* B7NSb6 (space group R3): DFT (PBEsol) E_f 0.4 eV atom⁻¹